At the DFT-r2SCAN level, Ba2CuO2F2 in I4/mmm (at 300 K) shows an intragranular κ_lat along the a axis (grain size 100 nm) of 3.7 W/mK, a lattice contribution to the thermal conductivity along b within one grain of size 100 nm of 3.7 W/mK and a c-axis lattice thermal conductivity of a single 100 nm grain of 1.4 W/mK. At the r²SCAN+rVV10 level, rhombohedral CdGaSbSe in R3m (at T = 600 K) shows an intragranular κ_lat along the a axis (grain size 100 nm) of 2.5 W/mK, a lattice contribution to the thermal conductivity along b within one grain of size 100 nm of 2.5 W/mK and a c-axis lattice thermal conductivity of a single 100 nm grain of 1.9 W/mK. At the DFT-r2SCAN level, monoclinic SrBOF3 in P21/c (at T = 600 K) shows an intragranular κ_lat along the a axis (grain size 100 nm) of 1.1 W/mK, a lattice contribution to the thermal conductivity along b within one grain of size 100 nm of 0.86 W/mK and a c-axis lattice thermal conductivity of a single 100 nm grain of 2.4 W/mK. According to r²SCAN+U, monoclinic CrSbO5 in C2/c (at T = 600 K) has an intragranular κ_lat along the a axis (grain size 100 nm) of 3.3 W/mK, a lattice contribution to the thermal conductivity along b within one grain of size 100 nm of 2.8 W/mK and a c-axis lattice thermal conductivity of a single 100 nm grain of 4.2 W/mK. According to DFT-r2SCAN, monoclinic Lu2O2(O2) in C2/m (at T = 600 K) has an intragranular κ_lat along the a axis (grain size 100 nm) of 7.1 W/mK, a lattice contribution to the thermal conductivity along b within one grain of size 100 nm of 6.7 W/mK and a c-axis lattice thermal conductivity of a single 100 nm grain of 5.3 W/mK. At the r²SCAN+rVV10 level, CsNdS2 in P63/mmc (at 600 K) shows an intragranular κ_lat along the a axis (grain size 100 nm) of 1.6 W/mK, a lattice contribution to the thermal conductivity along b within one grain of size 100 nm of 1.6 W/mK and a c-axis lattice thermal conductivity of a single 100 nm grain of 0.82 W/mK. According to r²SCAN+U, K2Zn4Mn2Si4O15 in Imm2 (at 300 K) has an intragranular κ_lat along the a axis (grain size 100 nm) of 1.1 W/mK, a lattice contribution to the thermal conductivity along b within one grain of size 100 nm of 0.91 W/mK and a c-axis lattice thermal conductivity of a single 100 nm grain of 1.3 W/mK. According to r²SCAN+rVV10, LiSrBi in Pnma (at 600 K) has an intragranular κ_lat along the a axis (grain size 100 nm) of 1.0 W/mK, a lattice contribution to the thermal conductivity along b within one grain of size 100 nm of 1.2 W/mK and a c-axis lattice thermal conductivity of a single 100 nm grain of 0.78 W/mK. At the DFT-r2SCAN level, rhombohedral CdAl4As4Se in R3m (at T = 300 K) shows an intragranular κ_lat along the a axis (grain size 100 nm) of 12 W/mK, a lattice contribution to the thermal conductivity along b within one grain of size 100 nm of 12 W/mK and a c-axis lattice thermal conductivity of a single 100 nm grain of 1.9 W/mK. According to r²SCAN+rVV10, WMoTeSeS2 in P3m1 (at 300 K) (remark: metallic, and in good metals electrons carry most of the heat; the lattice part leaves out scattering by electrons, so may be too high) has an intragranular κ_lat along the a axis (grain size 100 nm) of 26 W/mK, a lattice contribution to the thermal conductivity along b within one grain of size 100 nm of 26 W/mK and a c-axis lattice thermal conductivity of a single 100 nm grain of 0.22 W/mK. According to DFT-r2SCAN, RuAl2 in I4/mmm (at 300 K) has an intragranular κ_lat along the a axis (grain size 100 nm) of 15 W/mK, a lattice contribution to the thermal conductivity along b within one grain of size 100 nm of 15 W/mK and a c-axis lattice thermal conductivity of a single 100 nm grain of 16 W/mK. According to DFT-r2SCAN, orthorhombic Sr3MgGeN4 in Pnna (at T = 600 K) has an intragranular κ_lat along the a axis (grain size 100 nm) of 1.7 W/mK, a lattice contribution to the thermal conductivity along b within one grain of size 100 nm of 2.0 W/mK and a c-axis lattice thermal conductivity of a single 100 nm grain of 1.4 W/mK.